Task: estimate the r²SCAN ΔSCF on HSE06 geometries result for a Hf atom (bonded to 5 O at 1.96 to 2.17 Å; 1.9 Å from the defect's centre; 1.7 Å into the monoclinic HfO2 from the interface) at an O vacancy (charge +1; spin moment 1 μB; 0.8 Å into the monoclinic HfO2 from the interface) in a stack of interface model of monoclinic HfO2(001) on a-SiO2 (remark: atoms' shifts narrowly missed their lab check; one small model of the interface; the mean of any spin-split line; the frozen core made Hf's shifts 21% too large in test molecules).
Answer: EB(Hf 4f, with defect) − EB(Hf 4f, same atom without defect) 0.54 eV

Task: estimate the PBEsol ΔSCF on r²SCAN geometries result for the complex formed by S on the O site and Zr on the Hf site (SO–ZrHf) in monoclinic HfO2 (charge 0, on the O site with 3 Hf at 2.04 to 2.14 Å, atom: Hf with 6 O at 2.04 to 2.33 Å and 1 S at 2.37 Å, 2.4 Å from the defect) (remark: such values missed their lab check, which had only other elements; the frozen core may make Hf's shifts 10 to 20% too large).
Answer: ΔEB(Hf 4f) relative to the perfect crystal -0.26 eV